When Ba2(O2)F2 (C2/m) is calculated with r2SCAN meta-GGA (remark: without LO-TO splitting), the top zone-centre optical mode is 881 cm-1.

When RbPd2F5 (Imma) is calculated with r2SCAN meta-GGA (remark: without LO-TO splitting), the top zone-centre optical mode is 526 cm-1.

We ran r²SCAN+rVV10 on orthorhombic In2(O2)F6 (Fmmm) (remark: has imaginary modes; without LO-TO splitting) and found that its top zone-centre optical mode is 1614 cm-1.

When orthorhombic ordered Sn0.5Ge0.5Se (Pmc2_1) is calculated with r²SCAN+rVV10 (remark: without LO-TO splitting), the top zone-centre optical mode is 222 cm-1.

When orthorhombic BaDy2CoO5 (Immm) is calculated with r²SCAN+U (remark: has imaginary modes; without LO-TO splitting), the top zone-centre optical mode is 791 cm-1.

When Ca5Sn2As6 (Pbam) is calculated with r²SCAN+rVV10 (remark: without LO-TO splitting), the top zone-centre optical mode is 254 cm-1.

When CaGe2F6 (C2/c) is calculated with r2SCAN meta-GGA (remark: without LO-TO splitting), the top zone-centre optical mode is 586 cm-1.

When rhombohedral TaNbV2O6 (R3) is calculated with r²SCAN+U (remark: without LO-TO splitting), the top zone-centre optical mode is 657 cm-1.

We ran r2SCAN meta-GGA on monoclinic Ba3Bi2(PO4)4 (C2/c) (remark: without LO-TO splitting) and found that its top zone-centre optical mode is 1166 cm-1.

We ran r2SCAN meta-GGA on tetragonal Ta3B2 (P4/mbm) (remark: without LO-TO splitting) and found that its top zone-centre optical mode is 614 cm-1.

We ran r2SCAN meta-GGA on orthorhombic cesium zinc phosphate (CsZnPO4) (Pnma) (remark: has imaginary modes; without LO-TO splitting) and found that its top zone-centre optical mode is 1166 cm-1.

When beta-osmium tetraphosphide is calculated with r2SCAN meta-GGA (remark: without LO-TO splitting), the top zone-centre optical mode is 543 cm-1.

When litidionite (KNaCuSi4O10) is calculated with r2SCAN meta-GGA (remark: without LO-TO splitting), the top zone-centre optical mode is 1147 cm-1.

We ran r²SCAN+U on monoclinic Zn2Mn(PO4)2 (P2_1/c) (remark: without LO-TO splitting) and found that its top zone-centre optical mode is 1119 cm-1.

We ran r²SCAN+U on monoclinic Ag2ZnCoF6 (P2_1/c) (remark: without LO-TO splitting) and found that its top zone-centre optical mode is 505 cm-1.

When monoclinic CaLa2FeO6 (C2/m) is calculated with r²SCAN+U (remark: without LO-TO splitting), the top zone-centre optical mode is 659 cm-1.

When monoclinic V2OF7 (Cm) is calculated with r²SCAN+U+rVV10 (remark: without LO-TO splitting), the top zone-centre optical mode is 1097 cm-1.

When monoclinic Sr2BiAuO6 (C2/m) is calculated with r2SCAN meta-GGA (remark: without LO-TO splitting), the top zone-centre optical mode is 679 cm-1.

When monoclinic RbAg3Se2 (C2/m) is calculated with r2SCAN meta-GGA (remark: without LO-TO splitting), the top zone-centre optical mode is 170 cm-1.

We ran r²SCAN+U+rVV10 on monoclinic Cr3O8 (C2/m) (remark: has imaginary modes; without LO-TO splitting) and found that its top zone-centre optical mode is 1065 cm-1.

When monoclinic BaMg3Sn2 (C2/m) is calculated with r2SCAN meta-GGA (remark: without LO-TO splitting), the top zone-centre optical mode is 287 cm-1.

When monoclinic CaVP4O12 (C2/c) is calculated with r²SCAN+U (remark: without LO-TO splitting), the top zone-centre optical mode is 1337 cm-1.

When cubic CaGd2O4 (Fd-3m) is calculated with r2SCAN meta-GGA (remark: without LO-TO splitting), the top zone-centre optical mode is 542 cm-1.

When orthorhombic Sr2MnHfSe5 (Cmc2_1) is calculated with r²SCAN+rVV10 (remark: without LO-TO splitting), the top zone-centre optical mode is 280 cm-1.